With PBEsol, we obtain for Pb6S5Se (C2/m) (+3% equibiaxial strain in (100), other strain components zero) (remark: doubtful: the gap is so narrow that the bands may be inverted) a CBM effective mass of 0.14 m₀.
With r2SCAN, we obtain for CdHgZn2S4 (P3m1) (ε_biax = -3% in the (0001) plane) a CBM effective mass of 0.13 m₀.
With PBEsol, we obtain for ScInAlN3 (I4mm) (remark: doubtful) a CBM effective mass of 0.30 m₀.
Calculations on fluorite-type BaCl2 (+1.5% axial strain in the [001] direction) with WC (remark: doubtful) yield a CBM effective mass of 0.94 m₀.
Calculations on Ge3Hf3N8 (P-6) with PBE yield a CBM effective mass of 0.33 m₀.
Calculations on HfO2 (Pnma) (keeping the TiO2 lattice) with PBEsol yield a CBM effective mass of 0.54 m₀.
With PBEsol, we obtain for K2AgBi (Cmcm) (-0.75% axial strain in the [100] direction) a CBM effective mass of 0.17 m₀.
Calculations on yavapaiite-type BaSnP2O8 (+2.4% axial strain in the [001] direction) with LDA yield a CBM effective mass of 0.63 m₀.